Formula  Symmetry  Case  Theory  Lowest optical-branch frequency at the BZ center (negative for an imaginary mode) [cm⁻¹]  Lattice thermal conductivity at 300 K, averaged over x, y and z [W m⁻¹ K⁻¹]  Orientation-averaged phonon thermal conductivity at 300 K for isotopically pure material [W m⁻¹ K⁻¹]
orthorhombic Ge2SiN4  Imma  biaxially strained by -1.5% in the (001) plane  DFT-PBEsol  170.4  62.71  67.56